1. rhombohedral Se₈Ti₄Zr in R3̄m, no. 166: r2SCAN site moments (Zr) 0.04 μB
2. monoclinic Cr₂O₈SnTl in C2/m, no. 12: r2SCAN+U site moments (Cr) 0.43 μB
3. tetragonal FeNi₂Rh in I4/mmm, no. 139: r2SCAN site moments (Fe) 3.23 μB, site moments (Ni) 0.86 μB, site moments (Rh) 0.86 μB
4. orthorhombic F₆KMgMo in Imma, no. 74: r2SCAN+U site moments (Mo) 1.74 μB
5. tetragonal NiPt₂Rh in I4/mmm, no. 139: r2SCAN site moments (Ni) 0.98 μB, site moments (Rh) 0.91 μB, site moments (Pt) 0.37 μB
6. trigonal F₉Hg₂K₃Li in P3̄m1, no. 164: r2SCAN site moments (Hg) 0.17 μB
7. FeSi2 in P4/mmm: r2SCAN site moments (Fe) 0.18 μB
8. monoclinic IrNa₅O₆ in C2/m, no. 12: r2SCAN site moments (Ir) 0.79 μB
9. tetragonal CGe₂PuTc₂ in P4/mmm, no. 123: r2SCAN site moments (Pu) 4.76 μB, site moments (Tc) 0.07 μB, site moments (Ge) -0.04 μB, site moments (C) -0.05 μB
10. orthorhombic Ba₈In₂Sr in Imm2, no. 44: r2SCAN site moments (Sr) -0.03 μB, site moments (In) -0.18 μB
11. rhombohedral Ca₂MoO₆U in R3, no. 146: r2SCAN+U site moments (U) 0.98 μB, site moments (Mo) 1.73 μB
12. tetragonal BaCa₂LaRh in P4/mmm, no. 123: r2SCAN site moments (Ba) 0.12 μB, site moments (Rh) 0.07 μB
13. tetragonal Ba₄SbTe₂ in I4₁/amd, no. 141: r2SCAN+rVV10 site moments (Ba) 0.05 μB
14. hexagonal F₆GdRb₂ in P6̄2m, no. 189: r2SCAN site moments (Gd) 6.87 μB
15. orthorhombic Al₂CeEuO₆ in Imm2, no. 44: r2SCAN site moments (Ce) -0.57 μB, site moments (Eu) 6.25 μB
16. monoclinic Ba₂O₆PoPu in C2/m, no. 12: r2SCAN site moments (Pu) 3.57 μB
17. orthorhombic CrO₄Sr₂ in Pna2₁, no. 33: r2SCAN+U site moments (Cr) 1.50 μB
18. tetragonal Cu₂RuSc in P4/mmm, no. 123: r2SCAN site moments (Ru) 0.50 μB
19. trigonal Br₆RbTlW in P3̄1c, no. 163: r2SCAN+U+rVV10 site moments (W) 1.42 μB
20. monoclinic Mn₂Na₃ScSe₆ in C2/m, no. 12: r2SCAN site moments (Mn) 4.01 μB, site moments (Sc) 0.04 μB
21. trigonal IrNi₂ in P3̄m1, no. 164: r2SCAN site moments (Ni) 0.92 μB, site moments (Ir) 0.47 μB
22. Sc3ZrTi in Amm2: r2SCAN site moments (Zr) 0.18 μB, site moments (Ti) -0.66 μB
23. monoclinic Cl₅GaU in C2/c, no. 15: r2SCAN+U site moments (U) 1.87 μB
24. Na4NiCo3O8 in R-3m: r2SCAN+U site moments (Ni) 1.24 μB